Simulation summary

At the TASK level, NbZrSe$_{4}$ in I$\bar{4}$m2 ([001] axis strained by -1.5%, remaining dimensions unchanged) shows a density of states N(E) averaged over approximately E$_{F}$ ± 0.2 eV of 0.362 states/eV per atom.

At the HISS level, IrNb$_{4}$ in I4/m shows a density of states N(E) averaged over approximately E$_{F}$ ± 0.2 eV of 0.433 states/eV per atom, a polycrystalline shear modulus in the Voigt-Reuss-Hill approximation of 79.51 GPa, a Young's modulus E in the Hill approximation of 214.1 GPa, a single-crystal elastic constant C11 of 350.3 GPa, a single-crystal elastic constant C12 of 172.0 GPa and a single-crystal elastic constant C13 of 179.2 GPa.

At the GGA-PBEsol level, Zn$_{2}$PdMg in I4/mmm shows a density of states N(E) averaged over approximately E$_{F}$ ± 0.2 eV of 0.223 states/eV per atom, an average Fermi velocity of 10.04 10⁵ m/s, a polycrystalline shear modulus in the Voigt-Reuss-Hill approximation of 42.73 GPa, a Young's modulus E in the Hill approximation of 113.2 GPa, a single-crystal elastic constant C11 of 132.4 GPa and a single-crystal elastic constant C12 of 114.2 GPa.

At the LDA level, ordered Ge$_{0.25}$Si$_{0.75}$ in Cc (+1.5% uniaxial strain parallel to [100]) shows a density of states N(E) averaged over approximately E$_{F}$ ± 0.2 eV of 0.125 states/eV per atom.

At the HISS level, AlB2-type CaSi$_{2}$ (at 10 GPa) shows a density of states N(E) averaged over approximately E$_{F}$ ± 0.2 eV of 0.376 states/eV per atom and an average Fermi velocity of 6.721 10⁵ m/s.

According to HSE06+D3(BJ), VS$_{2}$ in R$\bar{3}$m (under biaxial strain of -0.8% in the (0001) plane) has a density of states N(E) averaged over approximately E$_{F}$ ± 0.2 eV of 0.210 states/eV per atom, a near-E$_{F}$ spin polarization of -12.87 %, a maximum spin magnetic moment on a single atom of 0.942 μB, a total energy per atom referenced to zero strain of 41.81 meV/atom and an average in-plane stress (σ$_{xx}$ + σ$_{yy}$)/2 (tensile > 0) of -5.524 GPa.

At the r²SCAN level, Au2CuSbS4 in I-42m (on the lattice of Ag2CuSbS4) shows a density of states N(E) averaged over approximately E$_{F}$ ± 0.2 eV of 0.235 states/eV per atom.

According to r²SCAN+SOC, InAgMg$_{2}$Ba in I4mm has a density of states N(E) averaged over approximately E$_{F}$ ± 0.2 eV of 0.771 states/eV per atom.

At the v2-sregTM level, NiMoTi$_{2}$ in Fm$\bar{3}$m shows a density of states N(E) averaged over approximately E$_{F}$ ± 0.2 eV of 0.523 states/eV per atom and an average Fermi velocity of 3.422 10⁵ m/s.

At the LDA level, Hf3Bi2 in R-3m shows a density of states N(E) averaged over approximately E$_{F}$ ± 0.2 eV of 0.529 states/eV per atom.

At the LDA level, SrYAu2Ga2 in P-3m1 shows a density of states N(E) averaged over approximately E$_{F}$ ± 0.2 eV of 0.510 states/eV per atom.

According to HSE, Zr$_{2}$NbC in Cmcm (+3% equibiaxial strain in (010), other strain components zero) has a density of states N(E) averaged over approximately E$_{F}$ ± 0.2 eV of 0.728 states/eV per atom, a total energy per atom referenced to zero strain of 30.97 meV/atom and an average in-plane stress (σ$_{xx}$ + σ$_{yy}$)/2 (tensile > 0) of 9.351 GPa.

At the r²SCAN+D3(BJ) level, Sn$_{2}$SSe$_{2}$Te in P3m1 shows a density of states N(E) averaged over approximately E$_{F}$ ± 0.2 eV of 0.154 states/eV per atom.

At the r²SCAN+rVV10 level, NiAsSe in Pmn2$_{1}$ shows a density of states N(E) averaged over approximately E$_{F}$ ± 0.2 eV of 0.544 states/eV per atom.

At the HSE level, Ta2Ti3VC3 in P3m1 shows a density of states N(E) averaged over approximately E$_{F}$ ± 0.2 eV of 0.523 states/eV per atom.

According to GGA-PBEsol, InIr$_{2}$Sc in Fm$\bar{3}$m has a density of states N(E) averaged over approximately E$_{F}$ ± 0.2 eV of 0.194 states/eV per atom, an average Fermi velocity of 4.276 10⁵ m/s, a single-crystal elastic constant C44 of 117.4 GPa, a VRH Poisson's ratio of 0.340, a speed of sound (longitudinal, polycrystalline) of 4.570 km s⁻¹ and a S-wave velocity of the polycrystalline material of 2.251 km s⁻¹.